DFT results

formula; symmetry; functional; result
Pt5Ga3; Pbam; r²SCAN; "ħω_p (intraband, unscreened) 3.87 eV; smallest principal value of unscreened ħω_p 3.27 eV; lowest plasmon energy ħω_pl 18.10 eV; negative of the ratio of the real to the imaginary part of the permittivity at 633 nm 0.20; αs (opaque sample) 41 %; visible light transmittance of a 10 nm film 20 %"
monoclinic MnCrS₄; C2/m; r2SCAN+rVV10; "ħω_p (intraband, unscreened) 2.60 eV; smallest principal value of unscreened ħω_p 2.20 eV; lowest plasmon energy ħω_pl 7.02 eV; αs (opaque sample) 61 %; visible light transmittance of a 10 nm film 42 %; spectral width of the hyperbolic regime 0.00 eV"
hexagonal ordered ZrZnGa₀.₅Al₀.₅; P6̄m2; r²SCAN; "ħω_p (intraband, unscreened) 3.97 eV; smallest principal value of unscreened ħω_p 2.91 eV; lowest plasmon energy ħω_pl 15.94 eV; αs (opaque sample) 49 %; visible light transmittance of a 10 nm film 27 %; spectral width of the hyperbolic regime 0.00 eV"
cubic HfTiMnRu; F4̄3m; r²SCAN; "ħω_p (intraband, unscreened) 4.80 eV; lowest plasmon energy ħω_pl 10.44 eV; αs (opaque sample) 42 %; visible light transmittance of a 10 nm film 21 %; average interband ε₂ between 800 and 2500 nm 34"
PaPtBe; P63/mmc; r²SCAN; "ħω_p (intraband, unscreened) 3.52 eV; smallest principal value of unscreened ħω_p 2.40 eV; lowest plasmon energy ħω_pl 14.42 eV; negative of the ratio of the real to the imaginary part of the permittivity at 633 nm 0.06; αs (opaque sample) 43 %; visible light transmittance of a 10 nm film 23 %"
tetragonal Ca₂IrCu₃Sn₄; P4̄m2; r²SCAN; "ħω_p (intraband, unscreened) 5.06 eV; smallest principal value of unscreened ħω_p 2.83 eV; lowest plasmon energy ħω_pl 13.23 eV; negative of the ratio of the real to the imaginary part of the permittivity at 633 nm 0.83; αs (opaque sample) 36 %; visible light transmittance of a 10 nm film 41 %"
tetragonal YIrC; P4₂/mmc; r²SCAN; "ħω_p (intraband, unscreened) 4.94 eV; smallest principal value of unscreened ħω_p 2.88 eV; lowest plasmon energy ħω_pl 16.62 eV; negative of the ratio of the real to the imaginary part of the permittivity at 633 nm 0.08; αs (opaque sample) 45 %; visible light transmittance of a 10 nm film 33 %"
La3Ni2Cu2Ge2Si2; Immm; r²SCAN; "ħω_p (intraband, unscreened) 3.28 eV; smallest principal value of unscreened ħω_p 2.96 eV; lowest plasmon energy ħω_pl 14.36 eV; αs (opaque sample) 48 %; visible light transmittance of a 10 nm film 34 %; spectral width of the hyperbolic regime 0.00 eV"